DFT results

[vdW-DF-cx] GaSc3B2N6 in Cm (remark: doubtful: it includes the strain energy of another functional's geometry): heat of formation = -1.3 eV atom⁻¹
[DFT-r2SCAN] (1 1 0)-oriented double perovskite Ba₂ZnMoO₆ surface, 5.8 Å thick film (remark: doubtful: it includes the strain energy of another functional's geometry): surface energy γ = 0.9 J/m²
[MS2] lithium gallium selenide (LiGaSe₂) in R3m, rhombohedral, (112̄0) facet, 6.1 Å thick film: ionization potential (IP) = 6.1 eV
[DFT (LDA)] SnGe2Si3N8 in C2, In substituting for Si (site 1 of 2), 1 in 6: total spin magnetic moment of the cell = 0.965 μ_B, maximum site-projected spin moment = 0.085 μ_B